Simulation summary

Within MACE-MPA-0 (machine-learned potential), tetragonal ordered LaGa0.8Al0.2 (P4/mmm, No. 123) is found to have a min. optical phonon freq. at Γ (imag. as negative) of 40.05 cm⁻¹.
rhombohedral N4Pb3SiTi8 (R-3m, No. 166) was studied in r²SCAN, where its formation energy per atom equals -1.04 eV atom⁻¹.
Within LDA, a slab cut parallel to the (001) plane of Ta2W (about 10 Å thick, with Ti for the outermost Ta) is found to have a density of states within about 0.2 eV of the Fermi energy of 0.814 states/eV per atom.
V_Se^{×} (next to 6 Zr) in hexagonal CSeTiZr (P-6m2, No. 187) (32-atom cell) was studied in OFR2, where its density of states within about 0.4 eV of the Fermi energy equals 0.359 states/eV per atom.
Within r2SCAN+D3(BJ), a sheet of SrCaI4 (P2/m) (2 layers) (remark: doubtful) is found to have a conduction-band effective mass of 0.56 m_0.
Within r²SCAN, V_Ti^{×} in monoclinic Ni3Si4Ti (Pm, No. 6) (32-atom cell, from the pure elements) is found to have a defect formation energy of 2.18 eV.
Within SevenNet-l3i5 (machine-learned potential), orthorhombic AlIn2PdRh2Zr3 (Amm2, No. 38) is found to have a polycrystalline shear modulus in the Voigt-Reuss-Hill approximation of 17.72 GPa, a Hill-averaged Young's modulus of 50.13 GPa, a highest Γ-point phonon frequency of the simulation cell of 302.3 cm⁻¹, an alloy formation enthalpy from the P-62m parent compounds Zr3Rh2PdAl3 and Zr3Rh2PdIn3 of -28.64 meV atom⁻¹, a νH of 0.415 and a polycrystalline longitudinal elastic wave velocity vl of 3.879 km/s.
V_Ag^{×} in L11 AgPd (R-3m, No. 166) (32-atom cell, Pd-rich) was studied in SevenNet-l3i5 (machine-learned potential), where its defect formation energy equals 0.89 eV.
Within HSE06, tetragonal Al4Fe2Sc (I4/mmm, No. 139) is found to have a density of states within about 0.4 eV of the Fermi energy of 0.383 states/eV per atom, a spin polarisation near the Fermi level of -19.74 % and a maximum atom-resolved spin moment of 2.836 μ_B.
Within r²SCAN, Al_Ge in hexagonal Ge3Y5 (P6_3/mcm, No. 193) (1 in 12) is found to have a substitution energy of 1.55 eV.
Ir_Rh^{×} (next to 2 Fe, 8 Ir and 2 Rh) in triclinic Fe2Ir5Rh5 (P-1, No. 2) (36-atom cell, from the pure elements) was studied in PBEsol (remark: not the ground state), where its defect formation energy equals 0.06 eV.
Sn2TiTe3Se3 (P1) was studied in HSE06, where its computed bandgap energy equals 0.00 eV.
Within r2SCAN+rVV10, Co_Ti in NiAs-type STi (1 in 18) (remark: doubtful: the cells may be in different spin or electronic states, so their differences needn't come from the stated change) is found to have a density of states within about 0.4 eV of the Fermi energy of 0.565 states/eV per atom and a net magnetic moment of the simulation cell (spin only) of 4.327 μ_B.
Within LDA, tetragonal LaRu2Si2Y (P4mm, No. 99) is found to have a density of states within about 0.4 eV of the Fermi energy of 0.661 states/eV per atom.
Within MGGAC, cubic VW (Fd-3m, No. 227) is found to have a computed bandgap energy of 0.00 eV.
Within r²SCAN, Mg substituting for Zn (next to 2 Cu and 10 Zn) in CuZn8 (I4/mmm) (1 in 24) is found to have a density of states within about 0.4 eV of the Fermi energy of 0.292 states/eV per atom.